First-principles data

C_i near the SiO2/4H-SiC(1-100) interface, 1.0 Å inward from interface 1 in amorphous SiO2, bonded to 1 C + 1 O at q = +2 and to 1 O at q = -2; hybrid DFT (HSE06) (remark: one site in one model; includes a wider rearrangement of the stack; its rebonding leaves an atom further out short of a bond; this method missed its lab check); transition level above valence band of 4H-SiC (+1/0): 1.50 eV; transition level below conduction band of 4H-SiC (+1/0): 1.63 eV; transition level above valence band of amorphous SiO2 (+1/0): 3.68 eV; transition level below conduction band of amorphous SiO2 (+1/0): 3.79 eV; transition level above valence band of 4H-SiC (0/-1): 2.77 eV; transition level below conduction band of 4H-SiC (0/-1): 0.36 eV